Formula  Space group  System  Method  Remark  Volume per atom [Å³/atom]
Co2MnPb  Fm-3m  -0.75% uniaxial strain along [001]  MS-B86bl  -  14
CH4N2Se  P21212  at 1 GPa  r²SCAN+D3(BJ)  -  11
InMn2W  P4/mmm  -  rMS-RPBEl  doubtful  16
Zn2SSe  R3m  at 3 GPa  PET-MAD-S 1.6 (machine-learned potential)  -  20